At the transition-state theory on RPBE with r²SCAN+rVV10's prefactor level, a lone Mn atom adsorbed on Cu(100) with both in-plane lattice constants expanded by 1.5% (remark: not checked against measurements) shows a rate per path of hopping in the easiest direction (25 °C) of 130000 s⁻¹, a rate per path of hopping in the easiest direction (100 °C) of 3.9e+06 s⁻¹, a rate per path of hopping in the easiest direction (250 °C) of 2e+08 s⁻¹ and a rate per path of hopping in the easiest direction (400 °C) of 1.7e+09 s⁻¹.
At the r²SCAN on a learned potential's geometries level, an additional Br atom in a-W₂N (average over structural realizations) (remark: a learned potential made the glass; too high, as those sites weren't relaxed in DFT) shows a median energy of its other sites above the most stable of 4.52 eV.
According to PBEsol on r²SCAN geometries, one impact of a neutral 25 eV Kr atom on Cl-terminated Si(100)-(2×1) (one Cl per dimer atom) (normal incidence, aimed 0.1 Å from the highest Si atom, on a line passing 0.75 Å from an Cl 1.9 Å above the top and 0.10 Å from an Si at the top, slab at 0 K) (remark: not checked against measurements; one trajectory, not a mean) has a lasting energy change (of the relaxed slab and whatever left it, at rest, over the untouched slab and the free projectile) of 4.32 eV.
According to HSE06 ΔSCF on r²SCAN+rVV10 geometries, a Cl atom (in ClMoO2; bonded to Mo) of the adsorbed product of the step Ge-H* + MoO2Cl2 → Ge-MoO2Cl* + HCl on H-capped Ge(111) with H bonded 1:1 to the top-layer Ge atoms (coverage 0.80 × 10¹⁴ cm⁻²) (remark: not checked against measurements; the product may have lower forms; less sure, as electrons probably drifted into a level that the hole pulls down) has a core-level Cl 2p3/2 binding-energy shift (relative to Cl bonded to Mo in gaseous MoO2Cl2) of -2.52 eV.
At the r2SCAN level, diffusion of tungsten along the Σ5 (310)[001] symmetrical tilt grain boundary in body-centered cubic molybdenum (remark: this method missed its lab check) shows an activation energy including any defect formation (along [001]) of 3.13 eV, an activation energy including any defect formation (along [1-30]) of 3.53 eV, an activation energy in the easiest direction minus the bulk's of -1.58 eV and an activation energy in the easiest direction minus the bulk's, plus the segregation energy of -1.58 eV.
At the r²SCAN-D4//ωB97X-D3(BJ) level, the gas-phase dissociative electron attachment e⁻ + LaH(iPr)2 → La(iPr)2⁻ + H (remark: not checked against measurements) shows a thermochemical threshold energy at 0 K of 2.38 eV.
At the r2SCAN level, the vacancy-oxygen pair (Vac_Se–O_Se) in 2H-WSe₂ (2H polytype, at the measured lattice, charge -1, Cs but nearly C3v symmetry, local vibrational mode: the highest of 3) shows a share of the mode's kinetic energy (on the defect's O) of 0.93, a share of the mode's kinetic energy (on a W 2.04 Å from the defect's O) of 0.03, a share of the mode's kinetic energy (on a W 2.05 Å from the defect's O) of 0.02 and an angle of the motion from the c axis (for the defect's O) of 8 degrees.
At the ωB97M-V/SMD//B3LYP-D4 with no outer waters level, the aqueous conversion of [Hf(C7H4O3)(OH)2(H2O)3] (distorted capped trigonal prismatic, singlet, ligand bound by 1 carboxyl O and 1 phenolic O) to [Hf(C7H4O3)(OH)2(H2O)2] (octahedral, singlet, ligand bound by 1 carboxyl O and 1 phenolic O) (balanced by liquid water; ligand, in any protonation state: salicylate) (remark: not checked against measurements) shows a standard Gibbs energy change at 25 °C of -14.4 kJ/mol.
According to r2SCAN, an O atom (bonded to 2 Ga and 1 Zn; 3.73 Å from the defect) at an O vacancy holding two H (charge +2; as one H on metal and a hydroxyl; the missing O was bonded to 2 Ga and 1 Zn; nearest metals Zn at 1.7 Å, Ga at 1.8 Å, Ga at 3.1 Å, Ga at 3.3 Å and Ga at 3.3 Å) in amorphous Ga-Zn-O with Ga:Zn = 2:1 (remark: not checked against measurements; a learned potential made the glass; includes a lasting rearrangement of the glass; without the cell's charged background, about 0.2 eV higher per unit of positive charge; with the core hole its sign may differ) has an initial-state O 1s binding-energy shift (relative to its element's mean in the defect-free film) of 0.24 eV and an initial-state O 1s binding-energy shift (relative to the same atom without the defect) of 0.46 eV.
According to rev-vdW-DF2, Al(CH₃CH(CH₂)CH₃)2Br/Al-terminated D0₂₃-ZrAl₃(110) (remark: some starts fell apart, so it may be short-lived) has a longest C-C bond length within the adsorbate of 1.55 Å.
At the rev-vdW-DF2 level, an ordered monolayer of the sulfonic acid C6H6O3S (R-SO3H → RSO3* + H*, R = phenyl, H* on a surface anion) on unpassivated (0001) face of hexagonal La₂O₃ (4.99 × 10¹⁴ molecules/cm², 2 per cell) (remark: not checked against measurements; includes a rearrangement of the surface) shows a reaction energy per molecule (from the uncoated surface and the gas, negative if favourable) of -2.35 eV and a reaction energy per area (from the uncoated surface and the gas, negative if favourable) of -11.7 eV/nm².
At the r²SCAN molecular dynamics level, a recoiling P atom in GaP (F-43m) (bonded to 4 Ga, 144-atom cell at 0 K, kicked along [0.32 -0.48 1], 26° from pointing at a bonded neighbour, on a line that passes 1.0 Å from the Ga atom 2.1 Å ahead, one trajectory after a recoil of 42.8 eV) shows a number of vacant Ga sites left of 1, a number of vacant P sites left of 0.00, a number of atoms left out of place (interstitial, shifted or on another element's site) of 1, a number of atoms that took a like atom's site of 2 and a final distance of the struck atom from its site of 6.7 Å.
According to HSE06, interstitial H next to interstitial H in ZrSiO4 (I41/amd) (charge +1, spin 1/2, about C1 symmetry, nucleus: Zr with 8 O at 2.16 to 2.49 Å, with the most spin) (remark: hardly checked against measurements for such a metal; this charge is never the stable one; the orbital term is left out, and may be large; the isotropic part lacks core polarization) has an axial ⁹¹Zr hyperfine coupling b (A∥ = a + 2b) of 25.4 MHz.
At the DD-RSH-CAM level, titanium-site lanthanum in tetragonal BaTiO₃ (remark: the perfect host is probably unstable at 0 K) shows a distance from the La atom to its nearest neighbour, O (charge +1) of 2.26 Å and a displacement of the La atom from the lattice site (charge +1) of 0.17 Å.
At the PBE0-D3(BJ)/SMD//B3LYP-D4 level, Ge–O bond cleavage in Ge(OH)₃-OSiH₃ (a cluster model of SiGe oxide) by HF in aqueous solution (1 M etchant, no further explicit water, associative pathway, an alternative to the lowest one found) (remark: this method missed its lab check) shows a Gibbs energy barrier at 25 °C (largest rise from the reactants or any minimum reached first) of 75.5 kJ/mol.
According to r²SCAN with half a core hole, an O atom (neighbours Zn at 1.86 Å (which has 4 O), Zn at 1.89 Å (4 O), Zn at 1.89 Å (4 O)) in amorphous indium gallium zinc oxide with an atomic ratio of In:Ga:Zn = 1:3:6 (defect-free quenched configuration #7, spectral broadening 1 eV, measured ZnO peak used as the energy calibration standard) (remark: not checked against measurements; a learned potential made the glass) has a peak cross-section of the O K-edge absorption (1st of 5 peaks) of 0.72 Mb, a peak cross-section of the O K-edge absorption (2nd of 5 peaks) of 1.08 Mb, a peak cross-section of the O K-edge absorption (3rd of 5 peaks) of 1.01 Mb, a peak cross-section of the O K-edge absorption (4th of 5 peaks) of 0.64 Mb and a peak cross-section of the O K-edge absorption (5th of 5 peaks) of 0.52 Mb.
At the PBEsol ΔSCF on HSE06 geometries level, a Ga atom (bonded to 3 N at 1.95 to 1.97 Å; 1.9 Å from the defect's centre; 3.5 Å into the Al0.25Ga0.75N from the interface at the Ga face (0001) of Al0.25Ga0.75N) at an N vacancy (charge +1; 4.0 Å into the Al0.25Ga0.75N from the interface at the Ga face (0001) of Al0.25Ga0.75N) in a stack of Al₂O₃ film on the Al₀.₂₅Ga₀.₇₅N(0001) substrate (remark: atoms' shifts narrowly missed their lab check; one small model of the interface; the glass has partly ordered) shows a core-level Ga 2p binding-energy shift (relative to the mean line inside the Al0.25Ga0.75N without the defect) of 0.49 eV, an initial-state part of the Ga 2p shift (relative to the mean line inside the Al0.25Ga0.75N without the defect) of 0.87 eV and a final-state (screening) part of the Ga 2p shift (relative to the mean line inside the Al0.25Ga0.75N without the defect) of -0.38 eV.
According to HSE06 on r²SCAN geometries, an O atom (bonded to 2 In and 1 Ga; to 3 In and 1 Ga without the defect; 2.69 Å from the defect) at an O vacancy (charge 0; the missing O was bonded to 2 In and 1 Ga; nearest metals In at 1.6 Å, Ga at 1.7 Å, In at 2.4 Å, Zn at 3.3 Å and In at 3.6 Å) in amorphous indium gallium zinc oxide with an atomic ratio of In:Ga:Zn = 5:1:6 (remark: such values missed their lab check; a learned potential made the glass; it may ionize in a larger cell) has a quadrupole coupling C_Q of ¹⁷O of -5.29 MHz.
At the r²SCAN+rVV10 level, an F atom (in F5W; bonded to W; F-W 1.89 Å) of the adsorbed product of the step WF6 → WF5* + F* on bare Ir(111) (coverage 0.98 per nm²) (remark: the product may have lower forms) shows a height above the adsorbate-free surface's top heavy atom of 4.2 Å.
At the r²SCAN on HSE06 geometries level, La on Hf's site next to Zr on Hf's site in monoclinic HfO2 (P21/c) (charge +2, spin 3/2, about C1 symmetry, nucleus: O with 1 Zr at 2.05 Å, 1 Hf at 2.22 Å, 1 O at 2.31 Å and 1 La at 2.36 Å, 5.96 Å from the atom with the most spin) shows a quadrupole coupling eQVzz/h of ¹⁷O of -7.93 MHz and a net spin on the atom (in its Voronoi cell) of 0.469 electrons.
At the PBEsol ΔSCF on r²SCAN+rVV10 geometries level, a Si atom (in C3H9Si; bonded to 3 C, and to 3 Ru of the surface) of the adsorbed product of the step SiMe3(NMe2) → SiMe3* + NMe2* on bare Ru(0001) (coverage 0.99 per nm²) (remark: its lab check passed, but had no case like this; the product may have lower forms) shows a core-level Si 2p3/2 binding energy (from the Fermi level, calibrated to one measured line) of 99.80 eV.
According to HSE06, interstitial O near the interface of amorphous Al2O3 on amorphous InGaZnO4 (6.0 Å into the amorphous InGaZnO4 from interface 2, bonded to 2 O at charge +2, bonded to 1 Ga + 3 In + 1 Zn at charge -2) (remark: one site in one model; a metastable level; includes a wider rearrangement of the stack; not converged with the cell's size; this method missed its lab check; includes rebonding) has a vertical level above valence band of amorphous InGaZnO4 (charge -1 to -2) of 3.51 eV, a relaxation energy after the vertical transition (charge -1 to -2) of 2.25 eV and a mass-weighted displacement ΔQ between the charge states (-1/-2) of 15.0 amu^½ Å.
At the r²SCAN+rVV10 level, a ferroelectric Pca2_1 Hf₀.₅Zr₀.₅O₂(001) film sandwiched between Ti-terminated TiN(111) electrodes under short-circuit conditions (8 cation planes thick, ordered alloy, rock-salt TiN strained to fit the film, abrupt single-domain model, polarization counted from cubic fluorite, polarized from bottom to top, with one added O atom between cation planes 2 and 3 from the bottom, one per 79 Å², neutral cell, planes counted from the interface that the polarization points away from) (remark: not checked against measurements; the film became distorted at an interface) shows a defect-induced band shift relative to the Fermi level in cation plane 1 of 0.31 eV, a defect-induced band shift relative to the Fermi level in cation plane 2 of 0.49 eV, a defect-induced band shift relative to the Fermi level in cation plane 3 of 0.52 eV, a defect-induced band shift relative to the Fermi level in cation plane 4 of 0.53 eV, a defect-induced band shift relative to the Fermi level in cation plane 5 of 0.41 eV and a defect-induced band shift relative to the Fermi level in cation plane 6 of 0.25 eV.
According to PW6B95-D3(BJ)//ωB97X-D3(BJ), the product complex of the gas-phase abstraction Mo((CH3)3CN)2Cl2 + SiH3 → Mo((CH3)3CN)2Cl + SiH3Cl (doublet) (remark: not checked against measurements) has an enthalpy at 298 K relative to the separated reactants of -78.3 kJ/mol.